Compound	Case	Functional	Remark	Thermochemical threshold at 0 K [eV]
gas-phase dissociative electron attachment e⁻ + AlCl3(NMe3) → AlCl2(NMe3)⁻ + Cl	-	ωB97M-V//ωB97X-D3(BJ)	not checked against measurements	4.10
the gas-phase dissociative ionization e⁻ + IrMeF → IrF + CH3⁺ + 2 e⁻	-	PBE0-D3(BJ)//ωB97X-D3(BJ)	not checked against measurements; includes a large, rough spin-orbit shift; a ground state's spin is unsure	12.85
gas-phase ion-pair formation e⁻ + MoO2Cl2(NMe3) → MoO2Cl2⁻ + NMe3⁺ + e⁻	-	PBE0-D3(BJ)//ωB97X-D3(BJ)	not checked against measurements	5.82
gas-phase dissociative electron attachment e⁻ + IrCp(py) → Ir(py)⁻ (as loosely held pieces) + Cp	py: pyridine	PBE0-D3(BJ)//ωB97X-D3(BJ)	not checked against measurements; a ground state's spin is unsure	4.62
electron-impact cracking of SeHCl gas to SeCl⁺ + H + 2e⁻	-	ωB97M-V//ωB97X-D3(BJ)	not checked against measurements	12.30
the gas-phase dissociative ionization e⁻ + InHEt → InH + C2H5⁺ + 2 e⁻	-	CCSD(T)//ωB97X-D3(BJ)	not checked against measurements	8.97
the gas-phase dissociative electron attachment e⁻ + IrI4 → IrI3⁻ + I	-	PBE0-D3(BJ)//ωB97X-D3(BJ)	not checked against measurements; a ground state's spin is unsure	-1.50
reaction GeH₂(CH=CH2)(g) + e⁻ → GeH₂⁻(g) + C₂H₃(g)	-	PBE0-D3(BJ)//ωB97X-D3(BJ)	not checked against measurements	1.47
reaction AlH₂(CF₃)(g) + e⁻ → AlH₂(g) + CF₃⁻(g)	-	B2GP-PLYP-D3(BJ)//ωB97X-D3(BJ)	not checked against measurements	1.68
gas-phase dissociative electron attachment e⁻ + SiMe2Br2 → SiMeBr2 + CH3⁻	-	CCSD(T)//ωB97X-D3(BJ)	not checked against measurements	3.85
gas-phase ion-pair formation e⁻ + SiMe(OH)2 → SiMe(OH)⁺ + OH⁻ + e⁻	-	B2GP-PLYP-D3(BJ)//ωB97X-D3(BJ)	not checked against measurements	10.27
gas-phase ion-pair formation e⁻ + WO2Et2 → W(O)Et2⁺ (rearranged) + O⁻ + e⁻	-	B2GP-PLYP-D3(BJ)//ωB97X-D3(BJ)	not checked against measurements	12.85
gas-phase dissociative ionization e⁻ + Nb(OEt)4 → Nb(OEt)3⁺ + OEt + 2 e⁻	-	B2GP-PLYP-D3(BJ)//ωB97X-D3(BJ)	not checked against measurements; a structure keeps a stray imaginary mode	9.30
fragmentation of an isolated Ru(CO)₄ molecule into Ru(CO)₃⁻ and CO upon electron attachment	-	CCSD(T)//ωB97X-D3(BJ)	not checked against measurements	-0.12
the gas-phase dissociative ionization e⁻ + AlBr3(CO) → AlBr2(CO)⁺ + Br + 2 e⁻	-	B2GP-PLYP-D3(BJ)//ωB97X-D3(BJ)	not checked against measurements	11.15
electron-induced heterolytic cleavage CF₃CHO → CF₃CO⁺ + H⁻ in the gas phase	parent molecule: trifluoroacetaldehyde	B2GP-PLYP-D3(BJ)//ωB97X-D3(BJ)	not checked against measurements	11.91
gas-phase dissociative ionization e⁻ + ZrCp → Zr + Cp⁺ + 2 e⁻	-	PBE0-D3(BJ)//ωB97X-D3(BJ)	not checked against measurements; a ground state's spin is unsure; an atom's spin-orbit lowering may be too small	12.69
electron-induced heterolytic cleavage SnF₄(C₂H₄) → SnF₃(C₂H₄)⁺ + F⁻ in the gas phase	-	r2SCAN-D4//ωB97X-D3(BJ)	not checked against measurements	9.40
appearance of H⁺ from gaseous C₂H₅F under electron impact (co-products: CH₂FCH₂ + 2 e⁻)	parent molecule: fluoroethane	PBE0-D3(BJ)//ωB97X-D3(BJ)	-	17.84
fragmentation of an isolated Ni(PF₃)₄ molecule into Ni(PF₃)₃⁻ and PF₃ upon electron attachment	-	B2GP-PLYP-D3(BJ)//ωB97X-D3(BJ)	not checked against measurements	0.17
electron-induced heterolytic cleavage C₂F₅CN → CF₂CF₂CN⁺ + F⁻ in the gas phase	parent molecule: pentafluoropropionitrile	PBE0-D3(BJ)//ωB97X-D3(BJ)	not checked against measurements	11.38
fragmentation of an isolated CF₃CH₂I molecule into CF₃⁻ and CH₂I upon electron attachment	parent molecule: 1,1,1-trifluoro-2-iodoethane	CCSD(T)//ωB97X-D3(BJ)	not checked against measurements	2.36
gas-phase dissociative ionization e⁻ + MoO2Cl(NMe2) → MoO2Cl⁺ + NMe2 + 2 e⁻	-	r2SCAN-D4//ωB97X-D3(BJ)	not checked against measurements	12.85
appearance of H⁺ from gaseous MoH₆ under electron impact (co-products: MoH₅ + 2 e⁻)	-	ωB97M-V//ωB97X-D3(BJ)	not checked against measurements	15.99
gas-phase dissociative electron attachment e⁻ + MoCp(CO)2 → Mo(CO)2⁻ + Cp	-	PBE0-D3(BJ)//ωB97X-D3(BJ)	not checked against measurements	3.04
the gas-phase dissociative ionization e⁻ + MnH(CO)2 → Mn(CO)2⁺ + H + 2 e⁻	-	ωB97M-V//ωB97X-D3(BJ)	not checked against measurements; a ground state's spin is unsure	8.90
gas-phase EI fragmentation pathway GeF₄(OH₂) + e⁻ → [GeF₄]⁺ + H₂O + 2e⁻	-	B2GP-PLYP-D3(BJ)//ωB97X-D3(BJ)	not checked against measurements	15.19
appearance of Br⁺ from gaseous PFBr under electron impact (co-products: PF + 2 e⁻)	-	PBE0-D3(BJ)//ωB97X-D3(BJ)	not checked against measurements	14.69
gas-phase DEA reaction FeI₂(CO)₄ + e⁻ → FeI(CO)₄⁻ + I	-	B2GP-PLYP-D3(BJ)//ωB97X-D3(BJ)	not checked against measurements; the double hybrid and the other functionals disagree	-3.00
fragmentation of an isolated Mo(OAc)₃ molecule into Mo(OAc)₂⁻ and OAc upon electron attachment	-	PBE0-D3(BJ)//ωB97X-D3(BJ)	not checked against measurements; a ground state's spin is unsure	3.64
gas-phase dissociative ionization e⁻ + CoCl2(SMe2) → CoCl(SMe2)⁺ + Cl + 2 e⁻	-	ωB97M-V//ωB97X-D3(BJ)	not checked against measurements	10.94
gas-phase dissociative ionization e⁻ + BMe2(NMe3) → BMe(NMe3)⁺ + CH3 + 2 e⁻	-	CCSD(T)//ωB97X-D3(BJ)	not checked against measurements	8.95